Relaxed structures from a DFT study of Cl on Se's site next to In on Zn's site in ZnSe (F-43m)

They can include metastable forms, forms that only their symmetry keeps from distorting, and reference structures, such as a clean host or a free molecule. Many lattices were held, and may come from another functional. Learned potentials proposed many of the starting structures, and made any amorphous part.

A supercell with the defect (1 Cl, 1 In, 107 Se and 107 Zn atoms), relaxed in r2SCAN:
216
Lattice="0 16.9995 0 -16.9995 0 0 0 0 16.9995" pbc="T T T"
Zn -2.829 2.835 0.003
Zn -14.162 8.505 -0.001
Zn -8.494 8.496 0.007
Zn -11.33 11.333 -0.002
Zn -2.831 14.206 0.001
In -2.167 8.27 0.666
Se -15.578 1.421 1.418
Se -9.92 1.423 1.42
Se -4.254 1.418 1.417
Se -12.734 4.236 1.408
Se -7.117 4.217 1.427
Se -1.421 4.267 1.412
Se -15.54 7.012 1.362
Se -9.917 7.083 1.417
Se -12.754 9.918 1.413
Se -7.076 9.92 1.417
Se -9.917 12.747 1.417
Se -4.329 12.849 1.4
Se -15.468 12.883 1.428
Se -12.705 15.627 1.43
Se -7.117 15.615 1.407
Se -1.413 15.604 1.42
Se -4.386 6.944 1.496
Cl -1.278 10.922 1.558
Zn -0.228 8.289 2.606
Zn -14.157 0.017 2.841
Zn -8.533 -0.001 2.846
Zn -2.841 0.009 2.844
Zn -11.327 2.839 2.842
Zn -5.697 2.801 2.838
Zn -0.007 2.844 2.825
Zn -14.145 5.643 2.831
Zn -8.503 5.669 2.839
Zn -11.337 8.499 2.828
Zn -5.695 8.497 2.844
Zn -14.216 11.292 2.828
Zn -8.499 11.331 2.831
Zn -11.346 14.145 2.837
Zn -16.991 14.205 2.84
Zn -2.908 5.582 2.897
Zn -5.728 14.231 2.85
Zn -2.992 11.67 3.013
Se -15.744 9.834 4.088
Se -15.583 4.248 4.249
Se -12.766 7.093 4.241
Se -9.92 9.917 4.246
Se -4.219 9.936 4.213
Se -12.778 12.72 4.238
Se -12.741 1.425 4.26
Se -7.114 1.404 4.267
Se -1.415 1.42 4.254
Se -4.294 4.176 4.304
Se -9.925 4.262 4.26
Se -1.472 7.012 4.293
Se -7.096 7.084 4.273
Se -7.089 12.753 4.254
Se -15.568 15.606 4.265
Se -9.931 15.564 4.26
Se -4.268 15.607 4.268
Se -1.404 12.882 4.364
Zn -14.26 8.529 5.574
Zn -0.003 11.292 5.615
Zn -16.993 0.016 5.676
Zn -5.691 0.005 5.689
Zn -14.162 2.841 5.669
Zn -8.515 2.841 5.677
Zn -2.836 2.796 5.703
Zn -0.001 5.642 5.687
Zn -11.348 5.685 5.667
Zn -5.682 5.656 5.682
Zn -8.512 8.505 5.675
Zn -2.834 8.504 5.674
Zn -11.352 11.323 5.662
Zn -5.66 11.331 5.657
Zn -14.169 14.152 5.665
Zn -8.511 14.153 5.68
Zn -11.338 16.993 5.673
Zn -2.858 14.252 5.753
Se -12.796 9.897 7.037
Se -15.573 1.426 7.091
Se -9.923 1.411 7.089
Se -4.267 1.401 7.116
Se -1.426 4.236 7.1
Se -12.75 4.259 7.083
Se -7.1 4.251 7.099
Se -15.592 7.093 7.067
Se -9.927 7.093 7.086
Se -4.26 7.088 7.081
Se -7.077 9.92 7.077
Se -1.42 9.919 7.078
Se -15.593 12.719 7.055
Se -9.927 12.73 7.085
Se -4.259 12.752 7.092
Se -12.751 15.568 7.082
Se -7.095 15.57 7.097
Se -1.402 15.626 7.128
Zn -2.848 0 8.54
Zn -16.993 2.835 8.507
Zn -11.335 2.836 8.498
Zn -5.679 2.84 8.513
Zn -14.166 5.685 8.489
Zn -8.51 5.679 8.506
Zn -2.84 5.671 8.5
Zn -11.353 8.517 8.479
Zn -5.669 8.505 8.504
Zn -0.005 8.499 8.496
Zn -14.17 11.323 8.485
Zn -8.501 11.324 8.505
Zn -2.835 11.332 8.502
Zn -16.994 14.144 8.486
Zn -11.332 14.155 8.5
Zn -5.681 14.151 8.517
Zn -14.163 16.992 8.496
Zn -8.508 16.994 8.507
Se -12.744 1.411 9.909
Se -7.089 1.409 9.923
Se -1.413 1.423 9.913
Se -15.573 4.261 9.908
Se -9.918 4.251 9.915
Se -4.261 4.262 9.92
Se -12.746 7.093 9.906
Se -7.088 7.094 9.919
Se -1.417 7.083 9.915
Se -15.587 9.917 9.912
Se -9.914 9.905 9.921
Se -4.246 9.915 9.921
Se -12.747 12.73 9.907
Se -7.082 12.726 9.933
Se -1.416 12.747 9.916
Se -15.573 15.563 9.902
Se -9.915 15.568 9.918
Se -4.257 15.559 9.935
Zn -16.987 -0.001 11.301
Zn -14.154 2.841 11.318
Zn -8.501 2.833 11.331
Zn -2.845 2.826 11.313
Zn -16.996 5.668 11.329
Zn -11.327 5.679 11.323
Zn -5.674 5.685 11.342
Zn -14.159 8.505 11.321
Zn -2.826 8.497 11.339
Zn -11.33 11.326 11.336
Zn -0.002 11.331 11.334
Zn -14.153 14.153 11.322
Zn -8.498 14.153 11.334
Zn -11.327 16.996 11.326
Zn -5.675 16.987 11.338
Zn -8.471 8.515 11.361
Zn -5.659 11.319 11.36
Zn -2.835 14.14 11.353
Se -15.566 1.404 12.719
Se -9.91 1.409 12.744
Se -4.259 1.416 12.737
Se -1.406 4.216 12.715
Se -12.733 4.251 12.732
Se -7.088 4.256 12.745
Se -15.559 7.084 12.735
Se -9.915 7.095 12.745
Se -15.58 12.753 12.744
Se -12.736 15.57 12.738
Se -1.425 15.615 12.718
Se -4.25 7.092 12.757
Se -12.756 9.919 12.756
Se -7.024 9.888 12.808
Se -1.416 9.919 12.756
Se -9.899 12.726 12.751
Se -4.232 12.714 12.786
Se -7.079 15.563 12.754
Zn -14.144 0.006 14.142
Zn -16.994 2.802 14.136
Zn -2.861 5.604 14.104
Zn -16.988 8.495 14.136
Zn -16.986 14.227 14.107
Zn -2.84 0.012 14.158
Zn -11.319 2.839 14.152
Zn -5.68 2.823 14.151
Zn -14.151 5.66 14.151
Zn -8.495 5.684 14.159
Zn -11.329 8.504 14.167
Zn -14.175 11.334 14.171
Zn -8.474 11.317 14.173
Zn -2.852 11.266 14.241
Zn -5.661 14.145 14.173
Zn -11.317 14.151 14.151
Zn -8.497 16.984 14.16
Zn -5.543 8.532 14.287
Se -1.337 6.943 15.446
Se -15.528 4.176 15.538
Se -1.432 12.847 15.506
Se -12.716 1.401 15.565
Se -7.097 1.417 15.574
Se -1.416 1.418 15.577
Se -4.26 4.227 15.572
Se -9.913 4.261 15.573
Se -12.752 7.088 15.574
Se -7.075 7.092 15.582
Se -15.621 9.935 15.614
Se -9.912 9.914 15.587
Se -7.046 12.712 15.601
Se -12.74 12.752 15.574
Se -15.565 15.607 15.564
Se -9.898 15.557 15.576
Se -4.259 15.601 15.573
Se -4.051 9.806 15.782
Zn -16.819 11.667 16.846
Zn -16.936 5.583 16.925
Zn -16.988 0.009 16.991
Zn -11.292 0 16.984
Zn -5.675 0.011 16.993
Zn -14.129 2.796 16.996
Zn -8.518 2.825 16.992
Zn -5.725 5.604 16.97
Zn -11.333 5.671 16.995
Zn -5.592 11.266 16.983
Zn -8.478 14.139 16.996
Zn -14.079 14.252 16.973
